First-principles data

compound & symmetry & system & functional & remark & relative resistivity change in a transverse magnetic field (orbital effect, averaged over three axes, B times mean free path of 100 T nm) [%] & relative resistivity change in a transverse magnetic field (orbital effect, averaged over three axes, B times mean free path of 1000 T nm) [%] & orbital contribution to the longitudinal magnetoresistance at Bλ = 100 T nm, averaged over x, y and z [%] & orbital contribution to the longitudinal magnetoresistance at Bλ = 1000 T nm, averaged over x, y and z [%] \\
\hline
L21 Ni2HfAl & - & r2SCAN structure & HSE06 + Boltzmann transport with a constant mean free path & not checked against measurements & 1.3 & 39 & 0.71 & 11 \\
ZrRhP & #62 & r2SCAN structure, axes b < a < c & HSE06 + Boltzmann transport with a constant mean free path & not checked against measurements; its Fermi surface is small, so slight doping could change this greatly; this method found a gap on its coarse mesh, which may be false & 9.4 & 370 & 1.3 & 13 \\
Cs2In3 & I4/mmm & r2SCAN structure & r2SCAN+SOC + Boltzmann transport with a constant mean free path & not checked against measurements; its Fermi surface is small, so slight doping could change this greatly; it has a gap, or nearly one, in some functional, so may be no metal & 8.7 & 390 & 1.8 & 14 \\
Hf2Zn & #139 & r2SCAN structure & HSE06 + Boltzmann transport with a constant mean free path & not checked against measurements & 0.69 & 29 & 0.33 & 16 \\